N replacing O, plus added F, near the interface of an amorphous Al2O3 layer on amorphous InGaZnO4, z = 6.5 Å into amorphous InGaZnO4, with z = 0 at interface 1
functional: DFT (r2SCAN)
remark: one site in one model; the glass itself may hold the carrier; includes a wider rearrangement of the stack; an unsure charge correction; its depth differs with its charge; the same calculation in HSE06 missed its lab check
(+4/0) charge transition level above the VBM of amorphous InGaZnO4: 1.42 eV
(+4/-2) charge transition level above the VBM of amorphous InGaZnO4: 1.41 eV